{"compound": "trigonal Ni2CuSn2", "space_group": "P3m1", "method": "r²SCAN", "density of states N(E) averaged over approximately EF ± 0.2 eV [states/eV per atom]": 0.336}
{"compound": "α-UH2O4", "system": "+2% biaxial strain in the (100) plane", "method": "DSH", "calculated smallest valence-to-conduction band gap at the same k-point [eV]": 6.137}
{"compound": "monoclinic HfPt2Se4Te2", "space_group": "Cm", "system": "+1% biaxial strain in the (001) plane", "method": "LDA", "density of states N(E) averaged over approximately EF ± 0.2 eV [states/eV per atom]": 0.199}
{"compound": "C18H8N4Se2", "space_group": "C2/m", "system": "at 1 GPa", "method": "r²SCAN", "density of states N(E) averaged over approximately EF ± 0.4 eV [states/eV per atom]": 0.146}
{"compound": "rhombohedral La6IrO12", "space_group": "R-3", "system": "+1% biaxial strain in the (0001) plane", "method": "PBEsol", "volume [Å^3/atom]": 15.8}
{"compound": "triclinic HfZr3O8", "space_group": "P1", "system": "-0.75% biaxial strain in the (001) plane", "method": "HSE06@PBE", "calculated bandgap energy [eV]": 5.93}
{"compound": "FeB-type HfSi", "space_group": "Pnma", "method": "PBEsol", "incompressibility [GPa]": 162}
{"compound": "Ca2CuRh3", "space_group": "R-3m", "method": "PET-OMat-S (machine-learned potential)", "incompressibility [GPa]": 107}
{"compound": "trigonal Pb3SnHg2Te6", "space_group": "P3m1", "method": "PBEsol", "volume [Å^3/atom]": 30.8}
{"compound": "NaCaSb", "space_group": "F-43m", "method": "r²SCAN", "calculated smallest valence-to-conduction band gap at the same k-point [eV]": 2.229}
{"compound": "ZrTaMo2S8", "space_group": "Pmm2", "system": "+1% biaxial strain in the (010) plane", "method": "r²SCAN", "density of states N(E) averaged over approximately EF ± 0.4 eV [states/eV per atom]": 0.483}
{"compound": "WPt2Cd", "space_group": "P4/mmm", "method": "LDA", "density of states N(E) averaged over approximately EF ± 0.4 eV [states/eV per atom]": 0.486}
{"compound": "hexagonal Co5Al", "space_group": "P-62m", "system": "at 2 GPa", "method": "PBEsol", "volume change [%]": -0.903}
{"compound": "Hf4InC2Bi", "space_group": "P-6m2", "method": "LDA", "volume [Å^3/atom]": 17.0}
{"compound": "hexagonal Ag3Sn", "space_group": "P63/mmc", "system": "-0.8% biaxial strain in the (10-10) plane", "method": "PBEsol", "remark": "doubtful", "density of states N(E) averaged over approximately EF ± 0.2 eV [states/eV per atom]": 0.267}
{"compound": "PdPt3In4", "space_group": "Im-3m", "system": "+0.75% uniaxial strain along [110]", "method": "HSE06", "calculated bandgap energy [eV]": 0.00}
{"compound": "tetragonal Sr4Sb2S", "space_group": "I4/mmm", "method": "r²SCAN", "enthalpy of formation [eV atom⁻¹]": -1.51}
{"compound": "monoclinic ZrTeS4", "space_group": "P2/m", "method": "MN12-SX", "calculated bandgap energy [eV]": 1.54}
{"compound": "tetragonal Gd3S2F4", "space_group": "I4/mmm", "method": "PBEsol+SOC", "remark": "doubtful: the average over energy may be far from the value at the Fermi level itself, and can even change the other way", "density of states N(E) averaged over approximately EF ± 0.2 eV [states/eV per atom]": 1.991}
{"compound": "Au3Ni4In2", "space_group": "C2/m", "system": "+2% biaxial strain in the (001) plane", "method": "PBEsol", "volume [Å^3/atom]": 14.9}
{"compound": "trigonal Sn3Sc2Se6", "space_group": "P-31m", "method": "HSE06", "remark": "doubtful: it includes the strain energy of another functional's geometry", "enthalpy of formation [eV atom⁻¹]": -1.04}
{"compound": "orthorhombic MgCd2Te3", "space_group": "C222", "system": "C222 order with 27% unlike pairs", "method": "PBEsol", "energy per atom referenced to the C2 atomic arrangement [meV per atom]": 0.057}
{"compound": "C4H12CuN2O4", "space_group": "P21/c", "system": "at 2 GPa", "method": "HSE06+D3", "mh* (harmonic average over directions) [m_0]": 4.082, "maximum site-projected spin moment [Bohr magnetons]": 0.691}
{"compound": "monoclinic HfZr2Se3Te2S", "space_group": "Cm", "method": "r2SCAN+D3(BJ)", "enthalpy of formation [eV atom⁻¹]": -1.43}